Calculated properties

formula	space group	method	result
NaPb2GaBr6	R3	r2SCAN shifted to the HSE06 gap + spin-orbit coupling	refractive index at 589 nm (across c) 2.36; refractive index at 589 nm (along c) 2.34
CaNiSi4O10	P2	r2SCAN+U shifted to the HSE06 gap	refractive index at 589 nm (along b) 1.63; refractive index at 589 nm (at 34° from c) 1.64; refractive index at 589 nm (at 34° from a) 1.65
lanthanum cobalt technetium oxide LaCoTcO6	P312, No. 149	r2SCAN+U shifted to the HSE06 gap	refractive index at 589 nm (across c) 2.67; refractive index at 589 nm (along c) 2.45
C10H10F2O4S2	P-1	r2SCAN+rVV10 shifted to the HSE06 gap	refractive index at 589 nm (at 44° from b) 1.62; refractive index at 589 nm (at 39° from a) 1.79; refractive index at 589 nm (at 30° from c) 1.82
Hf2ON2	P1, No. 1	r2SCAN shifted to the HSE06 gap	refractive index at 589 nm (at 17° from c) 2.57; refractive index at 589 nm (at 36° from b) 2.57; refractive index at 589 nm (at 52° from a) 2.60
rubidium mercury uranium bromide Rb2Hg2UBr6	C2/m, No. 12	r2SCAN+rVV10 shifted to the HSE06 gap	refractive index at 589 nm (at 10° from a) 1.90; refractive index at 589 nm (at 39° from c) 1.93; refractive index at 589 nm (along b) 1.99
Y2(SO4)3	C2/c	r2SCAN shifted to the HSE06 gap	refractive index at 589 nm (at 4° from c) 1.64; refractive index at 589 nm (along b) 1.67; refractive index at 589 nm (nearly perpendicular to the bc plane) 1.67
C10H6N6O3	P-1	r2SCAN+rVV10 shifted to the HSE06 gap	refractive index at 589 nm (at 50° from b) 1.58; refractive index at 589 nm (at 27° from a) 1.91; refractive index at 589 nm (at 40° from b) 2.27
La(SH)2Br	P21/m	r2SCAN shifted to the HSE06 gap	refractive index at 589 nm (at 9° from c) 2.14; refractive index at 589 nm (nearly perpendicular to the bc plane) 2.14; refractive index at 589 nm (along b) 2.17
rubidium potassium tin bromide RbKSn2Br6	R3, No. 146	r2SCAN+rVV10 shifted to the HSE06 gap	refractive index at 589 nm (across c) 2.27; refractive index at 589 nm (along c) 2.17
nickel aluminum fluoride NiAlF5	Immm, No. 71	r2SCAN+U shifted to the HSE06 gap	refractive index at 589 nm (along a) 1.46; refractive index at 589 nm (along b) 1.43; refractive index at 589 nm (along c) 1.44
KBaBiO4	I4mm	r2SCAN shifted to the HSE06 gap	refractive index at 589 nm (across c) 2.09; refractive index at 589 nm (along c) 2.20